CrSi [P213] was studied in DFT-PBEsol (remark: without LO-TO splitting), where its highest Γ-point phonon frequency equals 487 cm^-1.
Within hybrid DFT (HSE06), NiB [Cmcm] (+3% shear strain between [010] and [100]) is found to have a lowest zone-centre optic mode frequency (negative when imaginary) of 201.3 cm^-1.
Within MACE-MPA-0 (machine-learned potential), rhombohedral NaGaO2 (sodium gallium oxide) [R-3m] is found to have a heat of formation of -1.7 eV atom⁻¹.
Within DFT (r2SCAN), tetragonal Ti-W-Ru compound Ti3W2Ru [P4/mmm] is found to have an average volume per atom of 15 Å3/atom.
Y2Pt2In [Immm] was studied in PET-OMat-S (machine-learned potential) (remark: without LO-TO splitting), where its highest Γ-point phonon frequency equals 177 cm^-1.
tetragonal TaVSi2P2 [P4mm] was studied in hybrid DFT (HSE06), where its lowest zone-centre optic mode frequency (negative when imaginary) equals 129.1 cm^-1.
Within DFT (r2SCAN), hexagonal La-Rh-Al compound LaRh3Al2 [P6/mmm] is found to have a heat of formation of -1.0 eV atom⁻¹.
Within DFT (LDA), tetragonal Li2AlInSe4 (lithium aluminum indium selenide) [I-4] is found to have a harmonic mean of the directional hole effective masses of 0.569 mₑ.